| crystal | symmetry | case | theory | remark | result | experimental value |
|---|---|---|---|---|---|---|
| InGaV2O8 | C2/m | - | r²SCAN | - | average lattice thermal conductivity at 300 K 10.67 W m-1 K-1; direction-averaged lattice contribution to the thermal conductivity at 300 K with every element isotopically pure 10.70 W m-1 K-1 | - |
| ordered Mg<sub>0.75</sub>Zn<sub>0.25</sub>O | No. 187 | - | r²SCAN | - | average lattice thermal conductivity at 300 K 32.52 W m-1 K-1; lattice thermal conductivity perpendicular to the c axis at 300 K 29.84 W m-1 K-1; c-axis component of the lattice thermal conductivity tensor at 300 K 37.86 W m-1 K-1; direction-averaged lattice contribution to the thermal conductivity at 300 K with every element isotopically pure 33.88 W m-1 K-1 | - |
| LiGaSe2 | P-4m2 | - | r²SCAN | - | average lattice thermal conductivity at 300 K 17.07 W m-1 K-1; lattice thermal conductivity perpendicular to the c axis at 300 K 21.89 W m-1 K-1; c-axis component of the lattice thermal conductivity tensor at 300 K 7.433 W m-1 K-1; direction-averaged lattice contribution to the thermal conductivity at 300 K with every element isotopically pure 18.22 W m-1 K-1 | - |
| BeZnS<sub>2</sub> | No. 115 | - | r²SCAN | - | average lattice thermal conductivity at 300 K 28.39 W m-1 K-1; lattice thermal conductivity perpendicular to the c axis at 300 K 31.75 W m-1 K-1; c-axis component of the lattice thermal conductivity tensor at 300 K 21.67 W m-1 K-1; direction-averaged lattice contribution to the thermal conductivity at 300 K with every element isotopically pure 31.13 W m-1 K-1 | - |
| NaCl-type MgTe | - | - | PBEsol | - | average lattice thermal conductivity at 300 K 5.641 W m-1 K-1; direction-averaged lattice contribution to the thermal conductivity at 300 K with every element isotopically pure 5.760 W m-1 K-1 | - |
| NaLaAuAs | F-43m | - | r²SCAN | - | average lattice thermal conductivity at 300 K 1.029 W m-1 K-1; direction-averaged lattice contribution to the thermal conductivity at 300 K with every element isotopically pure 1.029 W m-1 K-1 | - |
| Ga<sub>5</sub>AlP<sub>6</sub> | No. 157 | - | PET-OMat-S+D3(BJ) (machine-learned potential) | - | average lattice thermal conductivity at 300 K 63.64 W m-1 K-1; lattice thermal conductivity perpendicular to the c axis at 300 K 64.99 W m-1 K-1; c-axis component of the lattice thermal conductivity tensor at 300 K 60.93 W m-1 K-1; direction-averaged lattice contribution to the thermal conductivity at 300 K with every element isotopically pure 65.97 W m-1 K-1 | - |
| MgBeZn2S4 | R3m | - | PBEsol | doubtful | average lattice thermal conductivity at 300 K 11.82 W m-1 K-1; c-axis component of the lattice thermal conductivity tensor at 300 K 7.396 W m-1 K-1; direction-averaged lattice contribution to the thermal conductivity at 300 K with every element isotopically pure 12.42 W m-1 K-1 | - |
| AlN | F-43m | - | PET-OMat-S (machine-learned potential) | - | average lattice thermal conductivity at 300 K 273.2 W m-1 K-1; direction-averaged lattice contribution to the thermal conductivity at 300 K with every element isotopically pure 273.7 W m-1 K-1 | AlN (2H, P63mc): thermal conductivity = 2.85 W/(cm K) |
| In4AlAs2Bi3 | Imm2 | - | r²SCAN | doubtful; metallic, and in good metals electrons carry most of the heat; the lattice part leaves out scattering by electrons, so may be too high | average lattice thermal conductivity at 300 K 3.220 W m-1 K-1; direction-averaged lattice contribution to the thermal conductivity at 300 K with every element isotopically pure 3.222 W m-1 K-1 | - |
| tetragonal SiS2 | I-42d | - | PET-OMat-S+D3(BJ) (machine-learned potential) | - | average lattice thermal conductivity at 300 K 10.79 W m-1 K-1; lattice thermal conductivity perpendicular to the c axis at 300 K 9.615 W m-1 K-1; c-axis component of the lattice thermal conductivity tensor at 300 K 13.13 W m-1 K-1; direction-averaged lattice contribution to the thermal conductivity at 300 K with every element isotopically pure 10.95 W m-1 K-1 | - |
| wurtzite BeS | P63mc | +1% biaxial strain in the (0001) plane | PET-MAD-S 1.6 (machine-learned potential) | - | average lattice thermal conductivity at 300 K 108.4 W m-1 K-1; lattice thermal conductivity perpendicular to the c axis at 300 K 110.3 W m-1 K-1; c-axis component of the lattice thermal conductivity tensor at 300 K 104.5 W m-1 K-1; direction-averaged lattice contribution to the thermal conductivity at 300 K with every element isotopically pure 115.2 W m-1 K-1 | - |